Ga1 Ir1 Mg1 [I4mm, no. 107]; r2SCAN meta-GGA; E_form: -0.45 eV/atom
CsAgGa2I8 [P-3]; r²SCAN+rVV10; E_form: -0.76 eV/atom
As1 Bi1 S1 Sn1 [Pmm2, no. 25]; r²SCAN+rVV10; E_form: -0.21 eV/atom
YCoGe2 [Immm]; r2SCAN meta-GGA; E_form: -0.60 eV/atom
Cu1 Pd1 Sb2 [P-3m1, no. 164]; r2SCAN meta-GGA; E_form: -0.21 eV/atom
Cl4 W1 [P-1, no. 2]; r²SCAN+U+rVV10; E_form: -0.98 eV/atom; vs expt.: Cl4 W1 (C2/m): formation enthalpy = -443.1 kJ/mol (298 K)
Am1 Br6 Fr2 Na1 [Fm-3m, no. 225]; r²SCAN+rVV10; E_form: -1.95 eV/atom
YIn2GaS6 [C2/c]; r²SCAN+rVV10; E_form: -1.11 eV/atom